At the transition-state theory on r2SCAN+rVV10 (no better than guessing on published processes) level, the initial uptake of tricarbonyl(trimethylenemethane)ruthenium after the inhibitor (dimethylamino)trimethylsilane (100 Pa; a full layer wherever it stays) on bare Ru(0001) versus amorphous Si2N2O with 1.7 NH2, 3.4 OH and 3.4 NH per nm² (precursor at 10 Pa) (remark: this method missed its lab check on sticking probabilities; first steps on ideal surfaces, not a film's selectivity; one patch of a glass that a learned potential made; the slab has a lower form; this approach missed its lab check on selectivity; uptake on Ru(0001) is rough; uptake on Si2N2O is rough) shows a log10 of the ratio of the uptake rate on Ru(0001) to that on Si2N2O at 150 °C of 17.9, a log10 of the ratio of the uptake rate on Ru(0001) to that on Si2N2O at 250 °C of 14.2 and a log10 of the ratio of the uptake rate on Ru(0001) to that on Si2N2O at 350 °C of 11.7.